the RPA on a second structure type (on r2SCAN's orbitals) predicts that rhombohedral LiCuF2 [R-3m] has a RPA relative energy of the chalcopyrite phase of 146 meV atom⁻¹ and an absolute energy difference with respect to the chalcopyrite polymorph in the random-phase approximation of 146 meV atom⁻¹.